Relaxed structures from a DFT study of these cases:
- the reaction Co* + Hhfac(g) → Co(hfac)* + 0.5 H2(g) at the added Co atom (originally bonded to 3 Co) on Co(0001) with an adatom
- the reaction Co(hfac)* → Co(hfac)(g) at the added Co atom (originally bonded to 3 Co) on Co(0001) with an adatom
- the reaction Co* + Hhfac(g) → Co(hfac)(g) + 0.5 H2(g) at the added Co atom (originally bonded to 3 Co) on Co(0001) with an adatom
- the etch reaction Co(s) + Hhfac(g) → Co(hfac)(g) + 0.5 H2(g) of bulk Co (P63/mmc)
- the added Co atom (originally bonded to 3 Co) carrying 1 hfac on Co(0001) with an adatom

They can include metastable forms and reference structures, such as a clean host or a free molecule. Learned potentials proposed many of the starting structures, and made any amorphous part.

A slab (C5Co76F6HO2, net moment 133.2 μB), relaxed in r2SCAN+rVV10 with the first 25 atoms held:
90
Lattice="12.3167 0 0 6.1583 10.6666 0 0 0 25" pbc="T T F"
Co 0 0 6
Co 2.463 0 6
Co 4.927 0 6
Co 7.39 0 6
Co 9.853 0 6
Co 1.232 2.133 6
Co 3.695 2.133 6
Co 6.158 2.133 6
Co 8.622 2.133 6
Co 11.085 2.133 6
Co 2.463 4.267 6
Co 4.927 4.267 6
Co 7.39 4.267 6
Co 9.853 4.267 6
Co 12.317 4.267 6
Co 3.695 6.4 6
Co 6.158 6.4 6
Co 8.622 6.4 6
Co 11.085 6.4 6
Co 13.548 6.4 6
Co 4.927 8.533 6
Co 7.39 8.533 6
Co 9.853 8.533 6
Co 12.317 8.533 6
Co 14.78 8.533 6
Co 2.438 1.411 7.94
Co 4.926 1.439 7.947
Co 12.281 1.396 7.924
Co 6.162 3.539 7.949
Co 8.609 3.551 7.898
Co 4.943 5.684 7.943
Co 9.825 5.676 7.896
Co 12.352 5.664 7.949
Co 14.782 5.674 7.947
Co 6.165 7.812 7.921
Co 13.539 7.805 7.91
Co 11.101 7.887 7.919
Co 7.352 9.944 7.939
Co 17.192 9.94 7.937
Co 12.304 9.98 7.95
Co 7.368 1.442 7.957
Co 9.852 1.419 7.951
Co 3.704 3.548 7.95
Co 11.107 3.547 7.971
Co 13.526 3.55 7.973
Co 7.409 5.712 7.966
Co 8.651 7.82 7.974
Co 15.995 7.778 7.964
Co 14.732 9.938 7.951
Co 9.844 9.956 7.963
Co 11.076 6.435 9.672
Co 7.396 0.046 9.927
Co 9.868 0.036 9.92
Co 12.332 0.048 9.902
Co 3.676 2.106 9.888
Co 8.623 2.118 9.933
Co 13.511 2.189 9.893
Co 9.77 4.215 9.899
Co 2.469 4.275 9.907
Co 4.945 4.251 9.906
Co 7.36 4.257 9.945
Co 3.735 6.4 9.909
Co 6.174 6.39 9.935
Co 7.422 8.487 9.892
Co 4.972 8.556 9.884
Co 14.866 8.588 9.936
Co 8.622 10.628 9.888
Co 11.091 10.664 9.911
Co 6.137 2.133 9.971
Co 11.078 2.201 9.957
Co 8.614 6.323 10.042
Co 13.613 6.446 10.015
Co 12.404 8.577 10.023
Co 9.851 8.471 10.151
Co 12.244 4.32 10.297
Co 10.416 5.568 11.702
C 13.094 7.536 11.877
O 10.614 7.614 11.877
C 11.823 8.248 11.919
C 13.305 6.094 11.955
O 12.288 5.197 12.104
H 13.926 8.113 12.278
F 14.839 4.395 12.584
F 15.557 6.445 12.688
F 10.782 10.263 12.655
C 14.465 5.667 12.839
C 11.786 9.402 12.911
F 12.93 10.111 12.926
F 14.122 5.72 14.134
F 11.591 8.935 14.156

A slab (C5Co76F6HO2, net moment 133 μB), relaxed in r2SCAN+rVV10 with the first 25 atoms held:
90
Lattice="12.3167 0 0 6.1583 10.6666 0 0 0 25" pbc="T T F"
Co 0 0 6
Co 2.463 0 6
Co 4.927 0 6
Co 7.39 0 6
Co 9.853 0 6
Co 1.232 2.133 6
Co 3.695 2.133 6
Co 6.158 2.133 6
Co 8.622 2.133 6
Co 11.085 2.133 6
Co 2.463 4.267 6
Co 4.927 4.267 6
Co 7.39 4.267 6
Co 9.853 4.267 6
Co 12.317 4.267 6
Co 3.695 6.4 6
Co 6.158 6.4 6
Co 8.622 6.4 6
Co 11.085 6.4 6
Co 13.548 6.4 6
Co 4.927 8.533 6
Co 7.39 8.533 6
Co 9.853 8.533 6
Co 12.317 8.533 6
Co 14.78 8.533 6
Co 2.483 1.457 7.948
Co 4.951 1.461 7.948
Co 3.715 3.574 7.942
Co 8.604 3.577 7.936
Co 11.099 3.552 7.903
Co 13.573 3.565 7.9
Co 4.944 5.714 7.941
Co 7.38 5.686 7.94
Co 9.86 5.688 7.904
Co 14.757 5.72 7.943
Co 16.018 7.841 7.922
Co 8.637 7.862 7.906
Co 7.395 9.978 7.945
Co 12.327 9.97 7.933
Co 14.782 9.978 7.931
Co 17.238 9.971 7.938
Co 12.326 1.445 7.966
Co 7.374 1.458 7.955
Co 9.851 1.467 7.96
Co 6.16 3.578 7.99
Co 12.321 5.681 7.998
Co 6.167 7.812 7.952
Co 11.075 7.808 7.984
Co 13.539 7.838 7.977
Co 9.857 9.96 7.96
Co 8.593 6.49 9.793
Co 2.47 0.011 9.91
Co 4.933 0.031 9.873
Co 7.401 0.007 9.894
Co 1.242 2.094 9.916
Co 3.721 2.131 9.914
Co 12.321 4.12 9.87
Co 9.881 4.15 9.901
Co 2.46 4.258 9.886
Co 4.938 4.267 9.945
Co 3.7 6.361 9.876
Co 4.928 8.485 9.894
Co 7.352 8.54 9.905
Co 14.763 8.491 9.891
Co 18.44 10.648 9.897
Co 15.983 10.651 9.898
Co 6.17 2.139 9.989
Co 8.596 2.117 9.986
Co 11.064 2.057 9.954
Co 7.414 4.252 10.05
Co 11.062 6.24 10.039
Co 6.182 6.362 10.015
Co 12.244 8.605 10.036
Co 13.479 6.365 10.075
Co 9.839 8.529 10.115
Co 9.019 5.345 11.626
O 12.282 6.591 11.657
C 12.299 7.919 11.903
C 11.069 8.693 11.916
C 9.732 8.114 12.14
H 11.181 9.705 12.3
O 9.549 6.864 12.536
F 14.596 7.907 12.547
F 8.883 10.339 12.548
F 7.489 8.674 12.691
C 13.366 8.345 12.897
C 8.771 9.032 12.896
F 13.437 9.681 13.019
F 13.104 7.839 14.109
F 8.994 8.969 14.214

A slab (C5Co76F6HO2, net moment 133.3 μB), relaxed in r2SCAN+rVV10 with the first 25 atoms held:
90
Lattice="12.3167 0 0 6.1583 10.6666 0 0 0 25" pbc="T T F"
Co 0 0 6
Co 2.463 0 6
Co 4.927 0 6
Co 7.39 0 6
Co 9.853 0 6
Co 1.232 2.133 6
Co 3.695 2.133 6
Co 6.158 2.133 6
Co 8.622 2.133 6
Co 11.085 2.133 6
Co 2.463 4.267 6
Co 4.927 4.267 6
Co 7.39 4.267 6
Co 9.853 4.267 6
Co 12.317 4.267 6
Co 3.695 6.4 6
Co 6.158 6.4 6
Co 8.622 6.4 6
Co 11.085 6.4 6
Co 13.548 6.4 6
Co 4.927 8.533 6
Co 7.39 8.533 6
Co 9.853 8.533 6
Co 12.317 8.533 6
Co 14.78 8.533 6
Co 2.487 1.461 7.946
Co 3.701 3.587 7.941
Co 6.164 3.57 7.934
Co 8.624 3.578 7.914
Co 11.106 3.559 7.904
Co 13.572 3.564 7.943
Co 7.343 5.684 7.929
Co 9.886 5.678 7.926
Co 13.545 7.837 7.913
Co 16.011 7.848 7.914
Co 8.625 7.875 7.898
Co 7.385 9.972 7.945
Co 9.863 9.967 7.942
Co 12.31 9.967 7.947
Co 14.762 9.98 7.944
Co 17.238 9.98 7.932
Co 4.952 1.463 7.956
Co 7.396 1.458 7.963
Co 9.862 1.463 7.965
Co 12.349 1.455 7.958
Co 4.938 5.731 7.965
Co 12.292 5.697 7.97
Co 14.77 5.733 7.954
Co 6.172 7.832 7.975
Co 11.068 7.805 8.003
Co 8.603 6.383 9.673
Co 2.466 0.034 9.861
Co 4.937 0.01 9.902
Co 3.697 2.139 9.923
Co 13.533 2.111 9.949
Co 9.853 4.11 9.916
Co 4.983 4.235 9.908
Co 12.275 4.235 9.923
Co 14.755 4.264 9.919
Co 3.744 6.321 9.919
Co 13.495 6.355 9.905
Co 14.786 8.442 9.87
Co 4.948 8.472 9.887
Co 12.304 8.494 9.901
Co 6.153 10.639 9.905
Co 13.555 10.636 9.905
Co 15.996 10.625 9.894
Co 6.168 2.103 9.977
Co 8.604 2.078 9.981
Co 11.086 2.064 9.954
Co 7.431 4.171 10.007
Co 7.418 8.551 10.073
Co 9.838 8.567 10.055
Co 6.244 6.351 10.207
Co 10.998 6.309 10.251
Co 8.93 5.351 11.68
C 8.64 8.619 11.92
O 7.293 6.533 11.984
C 7.379 7.892 11.982
C 9.99 8.074 11.982
O 10.252 6.741 12.08
H 8.571 9.636 12.297
F 12.241 8.538 12.572
F 5.104 8.072 12.671
F 10.826 10.18 12.748
C 6.354 8.495 12.934
C 10.958 8.844 12.865
F 6.339 9.841 12.896
F 6.632 8.137 14.199
F 10.77 8.54 14.157

A slab (C5Co76F6HO2, net moment 133.5 μB), relaxed in r2SCAN+rVV10 with the first 25 atoms held:
90
Lattice="12.3167 0 0 6.1583 10.6666 0 0 0 25" pbc="T T F"
Co 0 0 6
Co 2.463 0 6
Co 4.927 0 6
Co 7.39 0 6
Co 9.853 0 6
Co 1.232 2.133 6
Co 3.695 2.133 6
Co 6.158 2.133 6
Co 8.622 2.133 6
Co 11.085 2.133 6
Co 2.463 4.267 6
Co 4.927 4.267 6
Co 7.39 4.267 6
Co 9.853 4.267 6
Co 12.317 4.267 6
Co 3.695 6.4 6
Co 6.158 6.4 6
Co 8.622 6.4 6
Co 11.085 6.4 6
Co 13.548 6.4 6
Co 4.927 8.533 6
Co 7.39 8.533 6
Co 9.853 8.533 6
Co 12.317 8.533 6
Co 14.78 8.533 6
Co 3.703 3.541 7.935
Co 12.303 5.685 7.925
Co 6.157 7.809 7.93
Co 14.786 9.958 7.941
Co 2.459 1.401 7.95
Co 4.929 1.369 7.965
Co 7.374 1.391 7.957
Co 9.854 1.429 7.952
Co 12.314 1.379 7.958
Co 6.151 3.516 7.959
Co 8.62 3.543 7.96
Co 11.08 3.544 7.959
Co 13.556 3.532 7.962
Co 9.859 5.636 7.973
Co 4.909 5.676 7.966
Co 7.394 5.661 7.955
Co 14.804 5.669 7.954
Co 8.618 7.784 7.956
Co 11.089 7.804 7.961
Co 13.551 7.798 7.971
Co 16.011 7.779 7.953
Co 7.381 9.936 7.962
Co 9.862 9.935 7.957
Co 12.308 9.927 7.962
Co 17.252 9.936 7.958
Co 7.372 0.008 9.925
Co 9.874 0.019 9.901
Co 6.146 2.147 9.928
Co 8.61 2.147 9.909
Co 11.09 2.146 9.927
Co 13.543 2.13 9.915
Co 3.697 2.152 9.899
Co 4.91 4.309 9.927
Co 7.383 4.286 9.92
Co 12.302 4.257 9.915
Co 14.786 4.284 9.945
Co 13.537 6.34 9.927
Co 6.133 6.407 9.912
Co 8.646 6.41 9.923
Co 4.93 8.539 9.916
Co 7.38 8.55 9.911
Co 9.858 8.548 9.916
Co 14.8 8.568 9.929
Co 8.623 10.664 9.927
Co 4.919 0.024 9.962
Co 12.321 0.013 9.966
Co 9.839 4.275 9.965
Co 11.094 6.413 9.959
Co 15.951 6.447 10.048
Co 12.316 8.561 9.98
Co 13.7 7.667 11.763
O 12.298 8.26 12.97
O 15.087 8.336 12.97
F 10.462 10.347 13.34
F 16.799 10.524 13.354
C 12.452 9.188 13.814
C 14.88 9.249 13.817
C 11.124 9.743 14.345
C 13.651 9.739 14.258
C 16.175 9.874 14.353
F 10.352 8.758 14.811
F 17.002 8.931 14.81
H 13.63 10.534 14.986
F 9.798 0.087 15.338
F 11.292 10.642 15.321

A molecule (C5CoF6HO2, net moment 2 μB), relaxed in r2SCAN+rVV10:
15
C5CoF6HO2
Co -2.228 0.607 1.355
O -1.173 -0.845 1.721
C -0.161 -0.913 0.933
C 0.724 -2.12 1.228
F 1.167 -2.079 2.495
F 1.794 -2.191 0.424
F 0.028 -3.259 1.083
C 0.188 -0.048 -0.109
C -0.501 1.096 -0.527
C 0.043 1.91 -1.696
F 1.176 1.402 -2.203
F -0.858 1.966 -2.689
F 0.298 3.171 -1.313
O -1.585 1.593 -0.049
H 1.087 -0.291 -0.653

A molecule (C5CoF6HO2, net moment 2 μB), relaxed in r2SCAN+rVV10:
15
C5CoF6HO2
Co 0.353 2.641 -0.267
O -0.546 1.602 -1.479
C -0.572 0.367 -1.126
C -1.328 -0.505 -2.123
F -0.774 -0.415 -3.342
F -2.603 -0.097 -2.23
F -1.344 -1.8 -1.777
C -0.018 -0.222 0.016
C 0.69 0.417 1.039
C 1.202 -0.404 2.218
F 0.652 0.029 3.364
F 0.925 -1.711 2.102
F 2.533 -0.277 2.337
O 0.986 1.663 1.147
H -0.156 -1.286 0.121

A molecule (C5CoF6HO2), relaxed in r2SCAN+rVV10:
15
C5CoF6HO2
Co 0.766 -0.792 -2.4
O 0.023 0.706 -2.003
C -0.292 0.955 -0.776
C -0.94 2.313 -0.597
F -0.137 3.291 -1.043
F -2.088 2.391 -1.291
F -1.222 2.566 0.688
C -0.09 0.102 0.302
C 0.492 -1.153 0.17
C 0.693 -2.059 1.366
F 0.03 -3.217 1.208
F 0.262 -1.492 2.501
F 1.991 -2.363 1.526
O 0.911 -1.676 -0.934
H -0.398 0.427 1.283
